{"compound": "CdZnSn2O6", "space_group": "R3", "method": "DFT-PBEsol", "remark": "doubtful: it includes the strain energy of another functional's geometry", "formation enthalpy [eV per atom]": -1.6}